Simulation summary

A Ga atom (bonded to 4 O; 3.09 Å from the defect) at an O vacancy holding two H (charge 0; as two H on metals; the missing O was bonded to 2 In and 2 Zn; nearest metals Zn at 2.1 Å, In at 2.2 Å, Zn at 2.6 Å, In at 3.2 Å and Ga at 3.4 Å) in reduced-density amorphous InGaZnO4 (ρ = 5.24 g cm⁻³) was studied in r2SCAN meta-GGA (remark: such values missed their lab check; a learned potential made the glass; includes a lasting rearrangement of the glass), where its ⁷¹Ga quadrupolar coupling constant C_Q equals 14.9 MHz and its asymmetry ηQ of the quadrupole coupling tensor equals 0.71.